First-principles data

When the reaction [C11H19O2]* + MoO2Cl2 → Cl* + [C11H19O2]MoO2Cl at a full inhibitor layer of 2,2,6,6-tetramethyl-3,5-heptanedione (enol) (bound by Hthd + NH2* → C11H19O2* + NH3; 1.7 per nm²), less one molecule per cell, on amorphous Si3N4 with 4.3 NH2 and 4.3 NH per nm² (1.16 nm² cell) is calculated with r2SCAN+rVV10 (remark: one patch of a glass that a learned potential made; the reference layer relaxed to a lower form; the slab has a lower form), the d_TS(Mo–O), reacting atoms is 3.86 Å, the d_TS(Cl–Si), reacting atoms is 2.57 Å, the d_TS(Mo–Cl), reacting atoms is 2.90 Å and the d_TS(O–Si), reacting atoms is 1.90 Å. We ran r2SCAN+rVV10 on the reaction Mo(CO)6 → Mo(CO)5* + CO at a full inhibitor layer of CF3COOH (bound by CF3COOH + OH* → C2O2F3* + H2O; 3.4 per nm²), less one molecule per cell, on amorphous SiO2 surface bearing 4.1 OH groups per nm² (slab cell with a surface area of 1.45 nm²) (remark: one patch of a glass that a learned potential made; the slab has a lower form) and found that its d_TS(Mo–O), reacting atoms is 2.97 Å and its d_TS(Mo–C), reacting atoms is 3.17 Å. When the reaction [C3H7O]* + Mo(CO)6 → [C3H7O]Mo(CO)5* + CO at a full inhibitor layer of isopropanol (bound by iPrOH + OH* → C3H7O* + H2O; 3.6 per nm²), less one molecule per cell, on amorphous Al2O3 surface bearing 7.2 OH groups per nm² (slab cell with a surface area of 1.11 nm²) is calculated with r2SCAN+rVV10 (remark: one patch of a glass that a learned potential made; the slab has a lower form), the d_TS(Mo–O), reacting atoms is 2.99 Å and the d_TS(Mo–C), reacting atoms is 3.17 Å.